First-principles data

Sr2Nb2O7 (Cmc21) by r2SCAN meta-GGA → mass per unit volume 5.15 g/cm³, energy above the convex hull of competing phases -9 meV atom⁻¹, energy of cohesion 6.50 eV/atom; vs expt.: density = 5.1 g/cm³ (X-ray density)